Calculated properties

- Be3HgSe4 (space group P-43m): DFT (LDA) bulk elastic modulus 76 GPa
- Cs2AuSb (space group Cmcm): DFT-PBEsol bulk elastic modulus 14 GPa
- AuHg2GaTe4 (space group I-4): DFT-r2SCAN bulk elastic modulus 46 GPa
- IrMn (space group P4/mmm): DFT-HSE06 bulk elastic modulus 179 GPa
- MgSe2 (space group Pnnm): DFT-PBEsol bulk elastic modulus 53 GPa
- BaSbO3 (space group Pm-3m), at a pressure of 2 GPa: DFT (LDA) bulk elastic modulus 148 GPa
- Ta4FeCu3 (space group P4/mmm): DFT-r2SCAN bulk elastic modulus 201 GPa
- Ta3Pd (space group Cmmm), at a pressure of 8 GPa: DFT-PBEsol bulk elastic modulus 248 GPa
- PtNi2Si (space group I-4m2): MACE-MPA-0 (machine-learned potential) bulk elastic modulus 230 GPa
- AlGeS3 (space group P-31m): r²SCAN+D3(BJ) bulk elastic modulus 41 GPa
- Zr4B2SbS (space group P-6m2): SevenNet-l3i5 (machine-learned potential) bulk elastic modulus 131 GPa
- SrAl2P2 (space group P63/mmc): DFT (LDA) bulk elastic modulus 69 GPa
- TaCo2Cu (space group Fm-3m): MACE-MPA-0 (machine-learned potential) bulk elastic modulus 206 GPa
- Y2AuAg3 (space group P4mm): DFT-r2SCAN bulk elastic modulus 87 GPa
- Au6PbBi (space group Pmm2): DFT-PBEsol bulk elastic modulus 102 GPa
- CsMgP (space group P4/nmm): DFT-r2SCAN bulk elastic modulus 22 GPa